Simulation summary

wurtzite GaN [P63mc], La on Ga's site, charge +1, 1 unpaired electron
functional: DFT-PBEsol
remark: rough, as its electronic state depends on the k-points; sensitive to a small gap between the defect's levels
stretching force constant between La and N (the nearest N): 6.7 eV/Å²
stretching force constant between La and N (the 2nd to 3rd nearest N): 8.4 eV/Å²
stretching force constant between La and N (the 4th nearest N): 7.6 eV/Å²